Calculated properties

At the DFT-LDA level, AgBC [P63/mmc] shows an electronic DOS in a window of about ±0.2 eV centered on the Fermi energy of 0.146 states/eV per atom.
At the RPBE level, Ag [Fm-3m] (remark: doubtful) shows an electronic DOS in a window of about ±0.2 eV centered on the Fermi energy of 0.283 states/eV per atom.
At the DFT (PBEsol) level, HgCe3 [I4/mmm] shows an electronic DOS in a window of about ±0.2 eV centered on the Fermi energy of 3.400 states/eV per atom, a Fermi velocity averaged over the Fermi surface of 1.563 10⁵ m/s, a spin polarization ratio near the Fermi energy of 23.61 % and a largest atomic spin magnetic moment of 0.353 μB.
According to DFT (PBE), MoHfSTe3 [P3m1] has an electronic DOS in a window of about ±0.2 eV centered on the Fermi energy of 0.332 states/eV per atom.
According to DFT (PBE), Pb3Ge2Si [P3m1] (at 1.5 GPa) has an electronic DOS in a window of about ±0.2 eV centered on the Fermi energy of 0.143 states/eV per atom.
At the DFT (PBEsol) level, HfNb3N4 [Imm2] (+3% biaxial strain in the (100) plane) shows an electronic DOS in a window of about ±0.2 eV centered on the Fermi energy of 0.352 states/eV per atom, an energy relative to the unstrained structure of 37.11 meV/atom and a mean in-plane normal stress in the tension-positive convention of 17.97 GPa.
At the DFT (PBE) level, V2Hf2CN3 [C2/m] ((100) plane strained biaxially by +3%) shows an electronic DOS in a window of about ±0.2 eV centered on the Fermi energy of 0.604 states/eV per atom, an energy relative to the unstrained structure of 29.50 meV/atom and a mean in-plane normal stress in the tension-positive convention of 14.06 GPa.
According to DFT (PBEsol), ZrNbO4 [P4/mmm] (+3.6% [110] uniaxial strain) has an electronic DOS in a window of about ±0.2 eV centered on the Fermi energy of 0.694 states/eV per atom, an energy relative to the unstrained structure of 17.24 meV/atom and a uniaxial stress (+ tensile, − compressive) of 15.03 GPa.